DFT results

defective monoclinic HfO2 (P21/c) containing non-charge-compensated O vacancies, 3.12% of O sites, clamped to the polar phase's (111) plane at 0% biaxial strain, in its own lowest orientation, Hf32O62 cell by LDA (remark: not checked against measurements; the monoclinic phase is strongly distorted) -> energy difference from the polar Pca2_1 film, E − E_film(Pca2_1) 60.4 meV per formula unit
polar orthorhombic (Pca21) HfO2 with La on 6.25% of the cation sites and compensating vacancies on 1.56% of the O sites, clamped to the polar phase's (001) plane at +3% biaxial strain, in its own lowest orientation, one quasi-random Hf30La2O63 cell by HSE06 on r2SCAN+rVV10 geometries (remark: not checked against measurements) -> energy difference from the polar Pca2_1 film, E − E_film(Pca2_1) -22.4 meV per formula unit